First-principles data

crystal	case	method	remark	result
an isolated pair of neutral V and Cs atoms	lowest electronic state found, head-on collision, by centre-of-mass energy	scalar-relativistic MP2	not checked against measurements; less sure, as one determinant describes the pair poorly	classical turning point at 1 eV 2.243 Å; classical turning point at 10 eV 1.723 Å; classical turning point at 30 eV 1.446 Å
pair of neutral B and Ti atoms in vacuum	energies in the center-of-mass system, collision at zero impact parameter, lowest state found	scalar-relativistic CCSD(T)	not checked against measurements; less sure, as one determinant describes the pair poorly	classical turning point at 30 eV 0.918 Å
pair of neutral Cl and Rb atoms in vacuum	energies in the center-of-mass system, collision at zero impact parameter, lowest state found	scalar-relativistic Hartree-Fock	not checked against measurements	classical turning point at 1 eV 2.047 Å; classical turning point at 3 eV 1.949 Å; classical turning point at 10 eV 1.727 Å; classical turning point at 30 eV 1.411 Å; classical turning point at 100 eV 1.074 Å; classical turning point at 300 eV 0.793 Å
pair of neutral V and Tl atoms in vacuum	energies in the center-of-mass system, collision at zero impact parameter, lowest state found	scalar-relativistic Hartree-Fock	not checked against measurements	classical turning point at 300 eV 0.890 Å; classical turning point at 1000 eV 0.652 Å; classical turning point at 3000 eV 0.4665 Å
pair of neutral K and In atoms in vacuum	energies in the center-of-mass system, collision at zero impact parameter, lowest state found	scalar-relativistic CCSD(T)	not checked against measurements	classical turning point at 1000 eV 0.596 Å; classical turning point at 3000 eV 0.4031 Å
pair of neutral Ca and Sb atoms in vacuum	energies in the center-of-mass system, collision at zero impact parameter, lowest state found	scalar-relativistic ωB97M-V	not checked against measurements	classical turning point at 1 eV 2.250 Å; classical turning point at 3 eV 2.057 Å; classical turning point at 10 eV 1.762 Å; classical turning point at 30 eV 1.463 Å; classical turning point at 100 eV 1.144 Å; classical turning point at 300 eV 0.856 Å
pair of neutral C and Sn atoms in vacuum	energies in the center-of-mass system, collision at zero impact parameter, lowest state found	scalar-relativistic CCSD(T)	not checked against measurements	classical turning point at 1 eV 1.527 Å; classical turning point at 3 eV 1.455 Å; classical turning point at 10 eV 1.307 Å; classical turning point at 30 eV 1.105 Å; classical turning point at 100 eV 0.848 Å; classical turning point at 300 eV 0.634 Å
pair of neutral Se and Ru atoms in vacuum	energies in the center-of-mass system, collision at zero impact parameter, lowest state found	scalar-relativistic ωB97M-V	not checked against measurements	classical turning point at 1000 eV 0.632 Å; classical turning point at 3000 eV 0.4571 Å
an isolated pair of neutral Os atoms	lowest electronic state found, head-on collision, by centre-of-mass energy	scalar-relativistic MP2	not checked against measurements; lacks spin-orbit coupling, which matters here; far from CCSD(T), as second order isn't enough	classical turning point at 1 eV 1.674 Å; classical turning point at 3 eV 1.641 Å; classical turning point at 10 eV 1.555 Å; classical turning point at 30 eV 1.417 Å
an isolated pair of neutral H and As atoms	lowest electronic state found, head-on collision, by centre-of-mass energy	scalar-relativistic CCSD(T)	not checked against measurements	classical turning point at 1000 eV 0.1667 Å; classical turning point at 3000 eV 0.0858 Å
an isolated pair of neutral Tc and I atoms	lowest electronic state found, head-on collision, by centre-of-mass energy	scalar-relativistic r2SCAN	not checked against measurements; r2SCAN's free Tc atom has a configuration that isn't the lowest in CCSD(T)	classical turning point at 1 eV 1.993 Å; classical turning point at 3 eV 1.911 Å; classical turning point at 10 eV 1.744 Å; classical turning point at 30 eV 1.524 Å; classical turning point at 100 eV 1.238 Å
pair of neutral Sn and Au atoms in vacuum	energies in the center-of-mass system, collision at zero impact parameter, lowest state found	scalar-relativistic r2SCAN	not checked against measurements	classical turning point at 1 eV 1.966 Å; classical turning point at 3 eV 1.891 Å; classical turning point at 10 eV 1.735 Å; classical turning point at 30 eV 1.533 Å; classical turning point at 100 eV 1.270 Å; classical turning point at 300 eV 1.018 Å
an isolated pair of neutral Al and Zn atoms	lowest electronic state found, head-on collision, by centre-of-mass energy	scalar-relativistic PBE0	not checked against measurements	classical turning point at 1000 eV 0.4567 Å; classical turning point at 3000 eV 0.3033 Å
an isolated pair of neutral Pd and Sn atoms	lowest electronic state found, head-on collision, by centre-of-mass energy	scalar-relativistic Hartree-Fock	not checked against measurements	classical turning point at 1000 eV 0.714 Å; classical turning point at 3000 eV 0.515 Å
pair of neutral Sc and Au atoms in vacuum	energies in the center-of-mass system, collision at zero impact parameter, lowest state found	scalar-relativistic ωB97M-V	not checked against measurements	classical turning point at 1000 eV 0.637 Å; classical turning point at 3000 eV 0.4523 Å
pair of neutral Ni and Se atoms in vacuum	energies in the center-of-mass system, collision at zero impact parameter, lowest state found	scalar-relativistic r2SCAN	not checked against measurements	classical turning point at 1 eV 1.601 Å; classical turning point at 3 eV 1.540 Å; classical turning point at 10 eV 1.407 Å; classical turning point at 30 eV 1.224 Å; classical turning point at 100 eV 0.994 Å; classical turning point at 300 eV 0.790 Å
an isolated pair of neutral Li and Mg atoms	lowest electronic state found, head-on collision, by centre-of-mass energy	scalar-relativistic Hartree-Fock	not checked against measurements	classical turning point at 1 eV 2.198 Å; classical turning point at 3 eV 1.728 Å; classical turning point at 10 eV 1.172 Å; classical turning point at 30 eV 0.832 Å; classical turning point at 100 eV 0.572 Å; classical turning point at 300 eV 0.3564 Å
pair of neutral Mn and Bi atoms in vacuum	energies in the center-of-mass system, collision at zero impact parameter, lowest state found	scalar-relativistic r2SCAN	not checked against measurements	classical turning point at 1000 eV 0.662 Å; classical turning point at 3000 eV 0.480 Å
pair of neutral I and Re atoms in vacuum	energies in the center-of-mass system, collision at zero impact parameter, lowest state found	scalar-relativistic MP2	not checked against measurements; lacks spin-orbit coupling, which matters here	classical turning point at 1 eV 2.062 Å; classical turning point at 3 eV 1.967 Å; classical turning point at 10 eV 1.790 Å; classical turning point at 30 eV 1.565 Å; classical turning point at 100 eV 1.279 Å
pair of neutral S and Cu atoms in vacuum	energies in the center-of-mass system, collision at zero impact parameter, lowest state found	scalar-relativistic MP2	not checked against measurements	classical turning point at 1000 eV 0.4808 Å
pair of neutral Fe and Ba atoms in vacuum	energies in the center-of-mass system, collision at zero impact parameter, lowest state found	scalar-relativistic ωB97M-V	not checked against measurements	classical turning point at 1000 eV 0.624 Å; classical turning point at 3000 eV 0.4489 Å
pair of neutral Mn and Ag atoms in vacuum	energies in the center-of-mass system, collision at zero impact parameter, lowest state found	scalar-relativistic MP2	not checked against measurements	classical turning point at 1 eV 1.962 Å; classical turning point at 3 eV 1.826 Å; classical turning point at 10 eV 1.599 Å; classical turning point at 30 eV 1.345 Å; classical turning point at 100 eV 1.053 Å; classical turning point at 300 eV 0.819 Å
pair of neutral Co and Re atoms in vacuum	energies in the center-of-mass system, collision at zero impact parameter, lowest state found	scalar-relativistic ωB97M-V	not checked against measurements; lacks spin-orbit coupling, which matters here	classical turning point at 1 eV 1.877 Å; classical turning point at 3 eV 1.733 Å; classical turning point at 10 eV 1.488 Å; classical turning point at 30 eV 1.281 Å; classical turning point at 100 eV 1.055 Å
pair of neutral Y and Zr atoms in vacuum	energies in the center-of-mass system, collision at zero impact parameter, lowest state found	scalar-relativistic MP2	not checked against measurements; far from CCSD(T), as second order isn't enough	classical turning point at 10 eV 1.646 Å